Computed values

Compound	System	Functional	N–Zr nearest-neighbour bond length for charge -1 [Å]	off-center displacement of N (charge state -1) [Å]
baddeleyite (O₂Zr)	point defect N_O, 4e Wyckoff site with mixed coordination by zirconium (3) and oxygen (1), ⟨d⟩ = 2.21 Å over all neighbours	DD-RSH-CAM	1.99	0.01